Calculations on Hf4Ni3Au in Pm, No. 6 with r²SCAN yield an average Ni-site bond length (9 nearest neighbors) of 2.707 Å.
Calculations on Ni2ZnSi2 in C2/m with r²SCAN yield an average Ni-site bond length (9 nearest neighbors) of 2.445 Å.